La2Ni2GaAs (P-6m2); DFT-HSE06 (remark: without LO-TO splitting); highest-frequency Γ mode without LO–TO splitting 223 cm^-1